Calculated properties

WMoIrAg in No. 51, (001) surface, 9.8 Å slab by PBEsol → work function 4.33 eV
NbCoCuIn in No. 216, (110) surface, 8.7 Å slab by r2SCAN+rVV10 → work function 4.54 eV
TiNb4Ge3 in I4/mcm, (101) surface, 9.0 Å film by HSE06 → work function 4.12 eV
FeCo5Ga4 in No. 123, (110) surface, 4.0 Å slab by PBEsol → work function 4.80 eV
MoPt2Si2Ge, (010) thin film, ≈9-Å-thick layer with the outermost Si substituted by V, indices in the ordered crystal's lattice basis by PBEsol → work function 3.74 eV
AgCu7 in No. 139, (100) surface, 9.1 Å slab by HSE06 → work function 4.22 eV
Y5RhAu4 in No. 123, (110) surface, 5.0 Å slab by HSE06 → work function 3.27 eV
Co, (0001) film, about 15 Å thick, with Cu for the outermost Co by r²SCAN → work function 4.78 eV
BaMgCu2 in No. 166, (11-20) surface, 9.0 Å slab by HSE12s → work function 2.84 eV
Y3Zn2Ga, (110) thin film, thickness ≈ 8 Å, In substituted for the outermost Ga by r²SCAN → work function 3.81 eV
Hf4Sb2AsP in No. 164, (11-20) surface, 3.8 Å slab by HSE06 (remark: doubtful) → work function 4.52 eV
Ir8In in I4/mmm, (100) surface, 8.2 Å film by r²SCAN → work function 4.85 eV
V, (0001) thin film, thickness ≈ 11 Å, Nb substituted for the outermost V by vdW-DF2 → work function 3.24 eV
Mg3Sc4Rh in No. 123, (110) surface, 4.6 Å slab by r²SCAN → work function 3.28 eV
MgSc2B6, (10-10) thin film, ~14 Å slab cut parallel to {11-20} of the hexagonal parent structure, with Y occupying the outermost Sc sites by PBEsol → work function 2.94 eV
WPt5 in No. 155, (10-10) surface, 5.5 Å slab by HSE06 → work function 5.06 eV
LaIrSbO in No. 129, (101) surface, 7.6 Å slab by PBEsol → work function 3.75 eV
V2Pd3 in No. 63, (001) surface, 8.7 Å slab by r²SCAN → work function 4.74 eV
Sc4Pd5Ag in No. 123, (110) surface, 7.0 Å slab by PBEsol → work function 3.98 eV
YbHg3 in No. 194, (10-10) surface, 11.2 Å slab by r²SCAN → work function 3.28 eV
Ru2PtNiAl4 in P4/mmm, (110) surface, 10.6 Å film by PBEsol → work function 4.94 eV
Sn3BiTe4 in No. 166, (10-10) surface, 5.3 Å slab by r²SCAN → work function 3.88 eV
LaIrO4 in P21/c, (001) surface, 11.1 Å film by BLYP → work function 3.77 eV
YCu4Al2 in No. 139, (101) surface, 7.9 Å slab by LDA → work function 4.95 eV
Ta2Fe3Co, (10-10) thin film, with a thickness of about 12 Å, orientation given in the ordered crystal's own axes by vdW-DF2 → work function 4.59 eV
Sc5Pt4Ga in No. 123, (110) surface, 7.0 Å slab by PBEsol → work function 3.86 eV
Ti2Rh3, (001) thin film, thickness ≈ 8 Å, Co substituted for the outermost Rh by LDA (remark: doubtful) → work function 4.66 eV
CaPd2InGa in No. 129, (100) surface, 4.3 Å slab by PBEsol (remark: doubtful) → work function 3.87 eV
Sc2PTe2, Cl incorporated on the Te sublattice (Cl_Te) in a sheet, Cl doping level: 12.5% by N12-SX → work function 5.57 eV
Sc4RhInGa2 in R-3m, (11-20) surface, 4.7 Å film by r²SCAN → work function 3.44 eV
SrMgCu2Zn2 in No. 164, (11-20) surface, 6.4 Å slab by PBEsol → work function 3.56 eV
Ti5Ni3 in No. 123, (110) surface, 10.5 Å slab by LDA → work function 3.89 eV